optB88-vdW//rev-vdW-DF2 gives the reaction Ti(CH3)2* → Ti(CH2)(CH3)* + H* on Si-terminated TiSi(210) (axes b < c < a) (remark: this method puts whole depositions too far uphill) a reaction energy (each species adsorbed separately) of 0.42 eV. r²SCAN+rVV10//rev-vdW-DF2 gives Al(CH3)2Cl* + TaF5* -> Al(CH3)2ClF* + TaF4* on Al-terminated Al3Ta (110) (remark: this method puts whole depositions too far uphill) a reaction energy (each species adsorbed separately) of -0.18 eV. r²SCAN+rVV10//rev-vdW-DF2 predicts that the elementary step CH3CH(CH3)CH2CH(CH3)CH3* + * → CH3CH(CH3)CH2C(CH3)CH3* + H* on Ru(0001) (remark: not checked against measurements) has a reaction energy (each species adsorbed separately) of -0.08 eV. r²SCAN+rVV10//rev-vdW-DF2 gives the reaction Si2Cl6* → 2 SiCl3* on Si-terminated Mo3Si(110) (remark: not checked against measurements) a reaction energy (each species adsorbed separately) of -1.88 eV. RPBE//rev-vdW-DF2 gives the elementary step CH2C(CH)O* + * → CH2C(C)O* + H* on Pt(111) (remark: not checked against measurements) a reaction energy (each species adsorbed separately) of 0.03 eV. r²SCAN+rVV10//rev-vdW-DF2 predicts that the reaction CH4* → CH3* + H* on Si-terminated NiSi2(111) (remark: not checked against measurements) has a reaction energy (each species adsorbed separately) of -0.65 eV. ωB97M-V//r²SCAN+rVV10 predicts that the reaction O-[C3H9Si]* + Si2Cl6 → O-Si(SiCl3)Cl2* + [C3H9Si]Cl at a full inhibitor layer of (dimethylamino)trimethylsilane (bound by SiMe3(NMe2) + H* → SiC3H9* + C2H7N; 2.8 per nm²), less one molecule per cell, on OH-terminated amorphous SiO2 (4.1 OH nm⁻²) (1.45 nm² supercell) (remark: not checked against measurements; one patch of a glass that a learned potential made; the slab has a lower form) has a reaction energy (from the separated reactants to the adsorbed products) of 0.00 eV and a reaction energy (from the separated reactants to the separated products) of 0.09 eV. optB88-vdW//rev-vdW-DF2 predicts that the reaction Ir(acac)(CO)2* + H* → Ir(CO)2* + Hacac* on Ir(211) (Hacac: acetylacetone (enol), acac: acetylacetonate) (remark: this method puts whole depositions too far uphill) has a reaction energy (each species adsorbed separately) of -0.05 eV. HSE06-D3(BJ)//r²SCAN+rVV10 gives the etch step F2(g) → F (on 1 Hf and 1 O) + F (on 2 Hf) (F2 breaking its F-F bond) on bare monoclinic HfO2(001) (1.06 nm² cell) (remark: not checked against measurements; the surface is metastable, as it has a lower form) a reaction energy (from the separated reactants to the product) of -3.77 eV. optB88-vdW//r²SCAN+rVV10 gives the reaction TaCl5 → TaCl4* + Cl* at a full inhibitor layer of butanethiol (bound by BuSH → C4H9S* + ½ H2; 5.9 per nm²), less one molecule per cell, on clean Mo(110) (1.54 nm² supercell) (remark: not checked against measurements) a reaction energy (from the separated reactants to the adsorbed products) of -0.16 eV. rev-vdW-DF2 predicts that cleavage of CH3CH(CH2)NCHCNC(CH2)CH2* into CH3CH(CH2)NCHCNCCH2* and CH2* on δ-Ni2Si(100) terminated by Ni (axis convention b < a < c) (remark: not checked against measurements) has a reaction energy (each species adsorbed separately) of 0.95 eV. optB88-vdW//r²SCAN+rVV10 predicts that the reaction C4H10O3P* + H* → BuPO3H2 at a full inhibitor layer of butylphosphonic acid (bound by BuPO3H2 + OH* → PC4H10O3* + H2O; 5.4 per nm²) on OH-terminated amorphous Al2O3 (7.2 OH nm⁻²) (1.11 nm² supercell) (remark: r2SCAN+rVV10 missed its lab check on layers' densities and losses; one patch of a glass that a learned potential made; other bonds change too; the slab has a lower form) has a reaction energy (to the separated products) of 0.96 eV. r²SCAN+rVV10//rev-vdW-DF2 gives the decomposition SiH3Cl* → SiH2Cl* + H* over MnP-structured RhSi (011), Si termination, axes b < a < c (remark: not checked against measurements) a reaction energy (each species adsorbed separately) of -1.20 eV. rev-vdW-DF2 gives bond scission in Mo(HI)(NH)I2* to give Mo(NH)I2* and HI* on a β-Mo2N(001) slab terminated by Mo and N atoms (remark: this method puts whole depositions too far uphill; a bond is so stretched that an adsorbate may be little more than its pieces; the program warned about an electronic state) a reaction energy (each species adsorbed separately) of -0.17 eV. RPBE//rev-vdW-DF2 predicts that W(CH3)6(a) → W(CH3)5(a) + CH3(a) on the tungsten (110) surface (remark: this method puts whole depositions too far uphill) has a reaction energy (each species adsorbed separately) of -3.08 eV. RPBE//rev-vdW-DF2 gives the elementary step Rh(cyclo[C(CH2)CHCHCHCH])(CHD)* → Rh(CHD)* + cyclo[C(CH2)CHCHCHCH]* over Rh(111) (chd: 1,3-cyclohexadiene) (remark: this method puts whole depositions too far uphill) a reaction energy (each species adsorbed separately) of -0.85 eV. r²SCAN+rVV10//rev-vdW-DF2 gives the reaction Ti(N(CH3)2)4* + H* → Ti(N(CH3)2)3* + HN(CH3)2* on Si-terminated C54-TiSi2(111) (remark: this method puts whole depositions too far uphill) a reaction energy (each species adsorbed separately) of -0.18 eV. r²SCAN+rVV10 gives the reaction Si-O + HF → Si-F + H-O of one molecule with one Si-O bond in B-doped silica glass with B/Si = 4/15 (simulated as Si30B8O72) (attack on Si bonded to 4 O, cleaving one typical 1.63 Å bond to O that bridges 2 Si at 124°) (remark: this method missed its lab check on reaction energies; the glass is a bond-switching model) a reaction energy (from the free gas and the empty glass, negative if favourable) of -0.14 eV. rev-vdW-DF2 on r²SCAN+rVV10 geometries gives the reaction Si-H + H2O → Si-OH + H2 of one molecule with one Si-H bond in a-SiCN:H with 39 at.% H (modeled as Si36N22C28H54) (at one 1.48 Å bond picked for a low product, with the attacked Si bonded to 2 H, 1 N and 1 C, and the leaving H to 1 Si) (remark: the same calculation in r2SCAN+rVV10 missed its lab check on reaction energies; the glass is a bond-switching model) a reaction energy (from the free gas and the empty glass, with the by-product removed to the gas, negative if favourable) of -1.19 eV. rev-vdW-DF2//r²SCAN+rVV10 gives the reaction InCl3(g) → InCl2* + Cl* (dissociative adsorption) at the two atoms of one dimer (bare Si and bare Si) on 2×1-reconstructed Si(001) with all other surface sites terminated by H (2.36 nm² supercell) (remark: not checked against measurements) a reaction energy (from the separated reactants to the product) of -2.93 eV. RPBE//rev-vdW-DF2 predicts that the elementary step CH3CH2CH2* + * → CH3CHCH2* + H* on RuAl(100) with Al termination (remark: not checked against measurements) has a reaction energy (each species adsorbed separately) of 0.60 eV. r²SCAN+rVV10 gives the reaction pyridine → C5H5N(H)* (in which the surface's O-H bond parts, with what it took from the surface in brackets) on OH-terminated amorphous Ta2O5 (4.7 OH nm⁻²) (1.27 nm² supercell) (remark: not checked against measurements; one patch of a glass that a learned potential made; the product isn't quite the equation's; the slab has a lower form) a reaction energy (from the separated reactants to the adsorbed products) of -1.20 eV. r²SCAN+rVV10//rev-vdW-DF2 predicts that the CH3C(C)NCHCHN* fragmentation step giving CH3CC* + NCHCHN* on a NiAl(110) slab with an Al/Ni mixed termination (remark: not checked against measurements) has a reaction energy (each species adsorbed separately) of 0.12 eV. RPBE//r²SCAN+rVV10 gives the reaction GeH4(g) + Cl* → GeH3* + HCl(g) (exchange with a surface group; the two bonds swap partners) at a surface Ge atom on Ge(110):Cl (1.36 nm² surface cell) (remark: not checked against measurements; a state may be no true minimum; includes the strain of a crowded layer) a reaction energy (from the separated reactants to the adsorbed products, before desorption) of 3.01 eV.